Computed values

| Crystal | Case | Functional | Remark | Result |
|---|---|---|---|---|
| orthorhombic sodium tetrafluoroaluminate (010) grown on layered perovskite Ca3Ti2O7(100) | - | r2SCAN+rVV10 | - | work of separation 0.60 J/m²; shortest distance across 2.31 Å; interface dipole -0.18 eV |
| tetragonal cadmium tin arsenide (110) with a tetragonal zinc tin arsenide (110) overlayer | - | r2SCAN+rVV10 with dielectric-dependent hybrid r2SCAN band edges | not checked against measurements | valence offset (film less substrate) 0.02 eV; conduction offset (film less substrate) 0.46 eV |
| interfacial In occupying an Ge-or-Si site in the NiSi0.5Ge0.5(10-1)/Si0.5Ge0.5(111) contact | 1.88×10¹⁴ per cm² | HSE06 hybrid DFT | an idealized interface; the same calculation in r2SCAN failed its lab check | electron barrier 0.59 eV; hole barrier 0.33 eV |
| Be0.5Hf0.5O0.91N0.39 in contact with silicon | - | r2SCAN with hybrid band edges | a learned potential made the glass; this method failed its lab check | electron barrier 1.34 eV; hole barrier 2.327 eV |
| Te impurity in Al at T = 450 K | - | r2SCAN meta-GGA | - | free energy of segregation to grain boundaries -1.062 eV; segregation energy at the deepest site -1.284 eV; volume added per dissolved atom 14.347 Å³ |
| InGaAs (In content 31.25%)–InGaAs (In content 43.75%) heterointerface, strained to In0.4375Ga0.5625As (001) | - | HSE06 + spin-orbit coupling | - | electron barrier from the first layer into the second -0.022 eV; hole barrier from the first layer into the second 0.047 eV; calculated first layer's gap 0.685 eV; calculated second layer's gap 0.710 eV |
| tetragonal pentatantalum trisilicide (211) grown on orthorhombic barium bromide (100) | - | r2SCAN+rVV10 | - | shortest distance across 2.68 Å; interface dipole 0.30 eV |
| nickel monophosphide/zinc sulfide (110) interface | - | r2SCAN meta-GGA | - | interface energy 1.48 J/m² |
| zirconium carbide/cadmium sulfide (0001) interface | - | r2SCAN with HSE06 band edges | this method failed a lab check: a barrier's change between two contacts on one III–V crystal; this method failed a lab check: a barrier's change between two nitrides or other such compounds on Si or Ge | electron barrier 0.05 eV; hole barrier 2.11 eV |
| cubic LaPd3(111) grown on hexagonal Pt2Ge(11-21) | - | r2SCAN+rVV10 | - | work of separation 2.73 J/m²; shortest distance across 2.48 Å; contact potential -1.79 eV |
| yttrium monosilicide/indium phosphide (110) interface | - | r2SCAN with HSE06 band edges | this method failed a lab check: a barrier's change between two contacts on one III–V crystal; this method failed a lab check: a barrier's change between two nitrides or other such compounds on Si or Ge | electron barrier 0.30 eV; hole barrier 1.03 eV |
| P_Ge at the NiGe(101)/Ge(111) interface | 1.79×10¹⁴ per cm² | r2SCAN meta-GGA | an idealized interface; this method failed its lab check | electron barrier 0.28 eV; hole barrier 0.08 eV |